## rhombohedral Hg$_{2}$Zn$_{5}$S$_{4}$Se$_{3}$ (R3m)
N12 results
remark: doubtful: it includes the strain energy of another functional's geometry
formation energy per atom: -0.49 eV atom⁻¹

## LiBrF6 (R-3m)
PBEsol results
formation energy per atom: -1.38 eV atom⁻¹

## orthorhombic Ba$_{2}$SiS$_{4}$ (Ama2)
LDA results
remark: doubtful: it includes the strain energy of another functional's geometry
formation energy per atom: -1.69 eV atom⁻¹

## ZrSSe (Pmn21)
r²SCAN+D3(BJ) results
formation energy per atom: -1.73 eV atom⁻¹

## rhombohedral CuLuTe$_{2}$ (R$\bar{3}$m)
HSE06 results
formation energy per atom: -0.91 eV atom⁻¹

## tetragonal In$_{2}$CS (P$\bar{4}$m2)
PET-OMat-S (machine-learned potential) results
formation energy per atom: 0.18 eV atom⁻¹

## Mg3BN3 (P4/mmm)
LDA results
remark: doubtful: it includes the strain energy of another functional's geometry
formation energy per atom: -1.09 eV atom⁻¹

## HfTiAg (P4/nmm)
r2SCAN results
formation energy per atom: 0.02 eV atom⁻¹

## CaTcF6 (Fm-3m)
PET-MAD-S 1.6 (machine-learned potential) results
formation energy per atom: -2.89 eV atom⁻¹

## Sr2Pd3CdBi4 (P-4m2)
PBEsol results
formation energy per atom: -0.54 eV atom⁻¹

## tetragonal Hf$_{5}$Fe$_{4}$Al (P4/mmm)
PBEsol results
formation energy per atom: -0.35 eV atom⁻¹

## trigonal Sc$_{2}$TiP$_{3}$ (P$\bar{3}$m1)
MACE-MPA-0 (machine-learned potential) results
formation energy per atom: -1.37 eV atom⁻¹

## Ta5WCo4 (P4/mmm)
LDA results
remark: doubtful: it includes the strain energy of another functional's geometry
formation energy per atom: -0.11 eV atom⁻¹

## rhombohedral ordered Mg$_{0.6}$Cd$_{0.4}$S (R3m)
HSE06 results
remark: doubtful: it includes the strain energy of another functional's geometry
formation energy per atom: -1.14 eV atom⁻¹

## monoclinic In$_{2}$Sc$_{3}$AlN$_{6}$ (Pm)
LDA results
remark: doubtful: it includes the strain energy of another functional's geometry
formation energy per atom: -1.32 eV atom⁻¹

## monoclinic La$_{3}$Al$_{15}$Zr$_{5}$O$_{37}$ (Cc)
SCAN+rVV10 results
remark: doubtful: it includes the strain energy of another functional's geometry
formation energy per atom: -3.47 eV atom⁻¹

## 2H-NbSe$_{2}$
RPA@r²SCAN results
remark: doubtful: a label or description may not fit the structure that was computed
formation energy per atom: -0.94 eV atom⁻¹

## Ba4Zr3Se10 (I4/mmm)
HSE06 results
formation energy per atom: -1.88 eV atom⁻¹

## hexagonal PrNiGe (P6$_{3}$/mmc)
PBEsol results
formation energy per atom: -0.70 eV atom⁻¹

## rhombohedral Zr$_{5}$Ga$_{2}$C$_{3}$ (R$\bar{3}$m)
PBEsol results
formation energy per atom: -0.85 eV atom⁻¹

## monoclinic Mo$_{4}$W$_{5}$ (C2/m)
PET-OMat-S (machine-learned potential) results
formation energy per atom: -0.01 eV atom⁻¹

## triclinic C$_{4}$H$_{15}$B$_{11}$Br$_{6}$Pb (P$\bar{1}$)
rVV10 results
formation energy per atom: -0.30 eV atom⁻¹

## tetragonal ordered In$_{0.4}$Ga$_{0.2}$Al$_{0.4}$As (I$\bar{4}$m2)
PET-OMAD-S (machine-learned potential) results
formation energy per atom: -0.30 eV atom⁻¹

## MnFeCo20Cu2 (Amm2)
SevenNet-0 (machine-learned potential) results
formation energy per atom: 0.03 eV atom⁻¹